Computed values

Sr₂In₃Bi₂ (C2/m) | optB88-vdW (remark: doubtful: it includes the strain energy of another functional's geometry) | formation energy per atom: -0.48 eV atom⁻¹
TiVMo₂O₆ (R3), Nb_Ti, 1 of 4 replaced | DFT (PBEsol) (remark: doubtful: the cell isn't fully relaxed) | substitutional energy: 0.99 eV
ScHfRhCo (F-43m), (110) facet, 11.2 Å thin film | DFT (PBEsol) | surface energy σ: 1.73 J m⁻²
Ga₄AlP₄Sb (Cm), (010) facet, 3.9 Å thin film | HSE06 hybrid DFT | average distance from each atom to its closest neighbor: 2.322 Å | film thickness (nucleus to nucleus): 3.374 Å | minimum atomic pair distance r_min: 2.285 Å